DFT results

Hf-Ti-Bi compound Hf₂Ti₃Bi [Fmmm] | r2SCAN | calculated band-gap energy (incl. SOC) 0.00 eV
lanthanum iridium gold boride LaIr₃AuB [P6/mmm] | r2SCAN | calculated band-gap energy (incl. SOC) 0.00 eV